HSE gives an orthorhombic GaZn2Hf2(100) slab (space group #65) (film thickness 10.5 Å) (remark: doubtful: it includes the strain energy of another functional's geometry) a γ_surf of 1.86 J/m2.
r2SCAN+D3(BJ) gives a monoclinic TiBaS4(001) slab (space group #15) (film thickness 5.6 Å) an ionization energy of 5.36 eV.